Computed values

Crystal  Symmetry  Case  measured  Functional  Remark  Work function [eV]
TaMn2B4  Immm  (010) surface, 7.8 Å film  -  DFT-LDA  -  4.93
orthorhombic FeNb8 (010) surface  Fmmm, No. 69  film 9.7 angstroms in thickness  -  DFT-LDA  -  4.22
ScCo2ZnGe2  P-3m1  (11-20) surface, 7.9 Å film  -  DFT (PBEsol)  -  4.54
rhombohedral Sc2SeSi (11-20) surface  R-3m, No. 166  film 11.3 angstroms in thickness  -  HSE06 hybrid DFT  -  4.10
GaMgNi2  -  thin (110)-oriented layer, thickness ~8 Å, Sn replacing the outermost Ga atoms  -  DFT-LDA  -  4.09
orthorhombic Ca2LaRh (110) surface  Cmcm, No. 63  film 11.2 angstroms in thickness  -  DFT (PBEsol)  -  2.92
tetragonal AsCr2 (001) surface  P4/nmm, No. 129  film 18.7 angstroms in thickness  -  TASK  doubtful  3.52
Ag8In3  C2/m  (110) surface, 7.4 Å film  -  r2SCAN meta-GGA  -  4.30
monoclinic CuPdSr3 (010) surface  P21/m, No. 11  film 8.3 angstroms in thickness  -  HSE06 hybrid DFT  -  2.62
tetragonal C5Ta3TiV (110) surface  I4mm, No. 107  film 6.6 angstroms in thickness  -  HSE06 hybrid DFT  -  3.54
Sb3ScSe4Te2  -  Ge_Sb defect (site 3 of 3) in a sheet, site fraction 1/6  -  LAK  doubtful  5.87
rhombohedral BaGaInPd (11-20) surface  R3m, No. 160  film 6.7 angstroms in thickness  -  HSE06 hybrid DFT  -  2.95
hexagonal IrMg3Pt2Y3 (10-10) surface  P-62m, No. 189  film 18.9 angstroms in thickness  -  r2SCAN+D3(BJ)  -  3.11
Al2NiSc  -  thin (001)-oriented layer, thickness ≈ 13 Å  -  HSE06 hybrid DFT  -  3.98
cubic W (311) surface  Pm-3n, No. 223  film 5.9 angstroms in thickness  W (bcc, Im-3m): work function 4.5 eV (single crystal, (311) face, probe-hole field emission microscopy)  HSE03  -  4.45
cubic CaGePt (001) surface  P213, No. 198  film 9.6 angstroms in thickness  -  r2SCAN meta-GGA  -  3.84
orthorhombic LaTiO3  Pnma  (100) surface, 8.4 Å film  -  DFT (PBEsol)  doubtful: this method may have relaxed the cell to another structure than the given one  2.73
trigonal C2HfSb2Sc3 (11-20) surface  P3m1, No. 156  film 6.7 angstroms in thickness  -  DFT (PBEsol)  -  3.54
Ca3IrIn3Ge2  P-62m  (10-10) surface, 19.0 Å film  -  r2SCAN+SOC  -  3.17
LaTaGe  -  (100) film, about 8 Å thick (on the ordered crystal's own axes), with Sc for the outermost La  -  HISS  -  4.33
tetragonal Sc3Y4 (101) surface  I4/mmm, No. 139  film 13.6 angstroms in thickness  -  DFT-LDA  -  3.28
orthorhombic IrPtSi2Zr2 (100) surface  Pmn21, No. 31  film 7.8 angstroms in thickness  -  MS0  -  4.40
rhombohedral AlMg2Pd4Y (11-20) surface  R-3m, No. 166  film 11.3 angstroms in thickness  -  optB88-vdW  -  4.03
trigonal CaIr2O6 (10-11) surface  P-31m, No. 162  film 13.2 angstroms in thickness  -  MVS  doubtful  5.65
Au2Al  -  (110) film, about 10 Å thick, with Hg for the outermost Au  -  HSE06 hybrid DFT  -  4.53
V2RhC  P63/mmc  (11-20) surface, 5.7 Å film  -  r2SCAN meta-GGA  -  4.19
Hf3Zn2In  -  (101) film, about 12 Å thick ({301} on the underlying tetragonal axes), with Ag for the outermost Zn  -  r2SCAN meta-GGA  -  3.80
double perovskite La2NiO6Pt (010) surface  -  film 8.5 angstroms in thickness  -  HSE06 hybrid DFT  doubtful  5.49
tetragonal PtRh5 (110) surface  P4/mmm, No. 123  film 3.8 angstroms in thickness  -  r2SCAN meta-GGA  -  5.37
trigonal Al2Ru3Ti (10-10) surface  P-3m1, No. 164  film 11.1 angstroms in thickness  -  DFT (PBEsol)  -  4.48
BaSn3  -  thin (0001)-oriented layer, thickness ~8 Å, Ga replacing the outermost Sn atoms  -  DFT-LDA  doubtful  2.39
CuIr2Nb  -  thin (100)-oriented layer, film thickness ca. 8 Å, Miller indices {110} in the underlying tetragonal lattice, Zn substitution at the outermost Cu positions  -  HSE06 hybrid DFT  -  4.58